Simulation summary

Crystal  Case  Method  Remark  Result
am-InGaZnO₄  O atom (bonded to 2 Ga and 1 Zn at 1.86 to 2.05 Å), quenched structure 1, no defects  r2SCAN with semicore states  such values missed their lab check; a learned potential made the glass  ¹⁷O C_Q 5.29 MHz
am-Ga₂O₃  O atom (bonded to 3 Ga; 3.72 Å from the defect) at interstitial H (charge -1; as H on metal; nearest metals Ga at 1.6 Å, Ga at 2.8 Å, Ga at 2.9 Å, Ga at 3.0 Å and Ga at 3.2 Å)  LAK on r2SCAN geometries  such values missed their lab check; a learned potential made the glass; usually not the lowest form at this charge  ¹⁷O C_Q 5.34 MHz
amorphous 1:3:6 indium-gallium-zinc oxide  O atom (bonded to 2 Ga and 1 Zn at 1.79 to 2.12 Å), quenched structure 3, no defects  HSE06 on r2SCAN geometries  such values missed their lab check; a learned potential made the glass  ¹⁷O C_Q -5.06 MHz
amorphous 4:2:3 indium-gallium-zinc oxide  O atom (bonded to 2 In and 1 Ga; 2.74 Å from the defect) at an O vacancy (charge 0; the missing O was bonded to 1 In and 2 Ga; nearest metals Ga at 1.5 Å, In at 1.7 Å, Ga at 2.9 Å, In at 3.0 Å and Zn at 3.2 Å)  r²SCAN  such values missed their lab check; a learned potential made the glass  ¹⁷O C_Q 4.73 MHz; quadrupolar asymmetry 0.71
amorphous 10:1:1 indium-gallium-zinc oxide  O atom (bonded to 2 In and 1 Ga; 3.18 Å from the defect) at an O vacancy (charge +2; the missing O was bonded to 3 In; nearest metals In at 2.3 Å, In at 2.5 Å, In at 3.0 Å, In at 3.2 Å and In at 3.5 Å)  HSE06 on r2SCAN geometries  such values missed their lab check; a learned potential made the glass  ¹⁷O C_Q 5.51 MHz
amorphous 1:1:2 indium-gallium-zinc oxide  O atom (bonded to 1 In, 1 Ga and 1 Zn; to 1 In, 1 Ga and 2 Zn without the defect; 2.88 Å from the defect) at an O vacancy holding one H (charge +1; as H on metal; the missing O was bonded to 1 In and 2 Zn; nearest metals Zn at 1.8 Å, In at 2.0 Å, Zn at 2.8 Å, Zn at 2.9 Å and Zn at 3.0 Å)  HSE06 on r2SCAN geometries  such values missed their lab check; a learned potential made the glass  ¹⁷O C_Q 5.57 MHz
amorphous 3:1:1 indium-gallium-zinc oxide  O atom (bonded to 3 In; to 3 In and 1 Zn without the defect; 3.12 Å from the defect) at an O vacancy (charge 0; the missing O was bonded to 2 In and 1 Zn; nearest metals In at 1.3 Å, In at 2.2 Å, Zn at 2.8 Å, Ga at 3.2 Å and In at 3.5 Å)  LAK on r2SCAN geometries  such values missed their lab check; a learned potential made the glass; includes a lasting rearrangement of the glass  ¹⁷O C_Q 3.77 MHz
amorphous 1:4:1 indium-gallium-zinc oxide  O atom (bonded to 2 Ga and 1 Zn; 2.83 Å from the defect) at an O vacancy holding one H (charge +1; as H on metal; the missing O was bonded to 1 In and 2 Ga; nearest metals Ga at 1.9 Å, In at 2.5 Å, Ga at 2.9 Å, Ga at 2.9 Å and Ga at 3.3 Å)  r²SCAN  such values missed their lab check; a learned potential made the glass; the sign means little, as η is near 1  ¹⁷O C_Q 4.88 MHz; quadrupolar asymmetry 0.99
amorphous 4:1:1 indium-gallium-zinc oxide  O atom (bonded to 3 In and 1 Zn; 3.69 Å from the defect) at an O vacancy (charge 0; the missing O was bonded to 4 In; nearest metals In at 1.7 Å, In at 1.9 Å, In at 2.4 Å, In at 2.7 Å and In at 3.5 Å)  LAK on r2SCAN geometries  such values missed their lab check; a learned potential made the glass  ¹⁷O C_Q -3.55 MHz
amorphous In-Ga oxide (In:Ga = 1:1)  O atom (bonded to 1 In and 2 Ga; 3.58 Å from the defect) at an O vacancy holding one H (charge +1; as H on metal; the missing O was bonded to 2 In and 1 Ga; nearest metals Ga at 1.7 Å, In at 2.1 Å, In at 2.8 Å, Ga at 3.1 Å and Ga at 3.2 Å)  LAK on r2SCAN geometries  such values missed their lab check; a learned potential made the glass  ¹⁷O C_Q 4.08 MHz
am-In₂O₃  O atom (bonded to 4 In at 2.10 to 2.38 Å), quenched structure 4, no defects  r2SCAN with semicore states  such values missed their lab check; a learned potential made the glass  ¹⁷O C_Q -1.38 MHz
amorphous In-Ga-Zn oxide (In:Ga:Zn = 2:2:1)  O atom (bonded to 3 Zn at 1.82 to 1.92 Å), defect-free, quenched sample 8  r2SCAN with semicore states  such values missed their lab check; a learned potential made the glass  ¹⁷O C_Q 5.10 MHz